Computed values

compound	space group	system	method	remark	result
Mo(PF₂)(PF₃) on the (110) surface of molybdenum	-	-	RPBE//rev-vdW-DF2	the same calculation in rev-vdW-DF2 missed its lab check; some starts fell apart, so it may be short-lived	reaction energy to form it from solid molybdenum and gaseous HF, PH₃ and H₂ -3.06 eV
NH₂/NH-terminated β-Si₃N₄(0001) (6.0 NH₂/nm², 6.0 NH/nm²)	-	etch step (*N)2(*NH)SiBr + HF(g) + H2O(g) → (*N)2SiBrF···*NH2 + H2O(g) (HF adding across the Si-N back bond (to *NH), with H2O as the proton's relay), 1.50 nm² supercell	HSE06-D3(BJ)//r²SCAN+rVV10	r2SCAN+rVV10 missed its lab check on barriers	barrier height ΔE‡ above the adsorbed pre-reaction complex 1.62 eV; E(TS) − E(separated reactants) 0.50 eV
RuO4 adsorbed on amorphous SiO2 with 4.1 Si-CH3 per nm²	-	coverage 0.69 per nm², intact	r²SCAN+rVV10	one small patch, and a learned potential made the glass; at best metastable, as a reacted form is lower in r2SCAN+rVV10	energy cost of deforming the surface to its adsorbed geometry 0.02 eV; distortion energy of the adsorbate, E_dist,ads 0.00 eV; interaction energy between the deformed adsorbate and the deformed surface -0.57 eV; non-local van der Waals contribution to the adsorption energy -0.37 eV; ΔZPE of adsorption 0.02 eV; highest-frequency harmonic mode of the adsorbate 986 cm⁻¹
bare TiN(100)	-	bis(ethylbenzene)molybdenum adsorbed on a full inhibitor layer of pyridine (bound by pyridine → C5H4N* + ½ H2; 4.5 per nm²), less one molecule per cell,, 1.78 nm² cell	transition-state theory on rev-vdW-DF2//r²SCAN+rVV10	not checked against measurements; a structure isn't fully relaxed; with estimated vibrations	log10 of the rate constant for non-dissociative desorption in s⁻¹ at 150 °C 12.9
surface dissociation step CH₂NH* + * → CH₂N* + H* on Al/Ni-terminated NiAl(110)	-	-	harmonic transition-state theory on r²SCAN+rVV10//rev-vdW-DF2	the same calculation in rev-vdW-DF2 missed its lab check on barriers	200 °C forward rate constant, log10(k/s⁻¹) 4.9; 300 °C forward rate constant, log10(k/s⁻¹) 6.5; 400 °C forward rate constant, log10(k/s⁻¹) 7.5; 300 °C reverse rate constant per site at unit coverages, log10(k/s⁻¹) 1.2; log₁₀ of the surface reaction probability per collision from the gas phase at 300 °C -0.2
Hf₅P₇Pd₉	#38	at the r2SCAN equilibrium geometry, lattice constants ordered a < c < b	DFT (PBEsol)	-	specific Sharvin conductance, (111) plane 0.155 ×10¹⁵ S/m²
Ga-substituted m-phase ZrO₂ (P21/c) with a Ga cation fraction of 6.25% and a compensating O-vacancy fraction of 1.56%	-	in-plane cell vectors of the polar phase's (001) plane scaled by +3% biaxial strain, own orientation of lowest energy, one special quasi-random Zr₃₀Ga₂O₆₃ cell	r²SCAN+rVV10	not checked against measurements	one third of the trace of the static dielectric tensor at fixed strain 19.7; static permittivity normal to the film at fixed strain, with its long axis in the film's plane and its twofold axis in the film's plane 21.6; direction-averaged optical permittivity 4.79; lowest principal static κ at fixed strain 16.8; intermediate principal static dielectric constant at constant strain 20.4; highest principal static k value at fixed strain 22.0
gas-phase dissociative ionization e⁻ + BCl2(OtBu) → BCl(OtBu)⁺ + Cl + 2 e⁻	-	-	B2GP-PLYP-D3(BJ)//ωB97X-D3(BJ)	not checked against measurements	Eth (thermochemical, 0 K) 10.99 eV